{"formula": "fcc Cu(111) / fcc Ir(111) interface", "case": "listed from the bottom up, coherent, strained by up to 3.8%, close-packed rows parallel", "xc": "r2SCAN meta-GGA", "remark": "an idealized interface", "Q_Bader/A of the lower Cu [e/nm²]": 2.2, "net sheet charge density of the upper Ir (Bader partitioning) [e/nm²]": -2.2}